Calculated properties

Calculations on monoclinic Al5 Ga1 P2 Sb4 (space group Cm) with PET-OMat-S (machine-learned potential) yield a bulk modulus of 56 GPa.
Calculations on trigonal As2 Br1 P1 (space group P3m1) with LDA (remark: doubtful: it includes the strain energy of another functional's geometry) yield a formation energy of -0.1 eV/atom.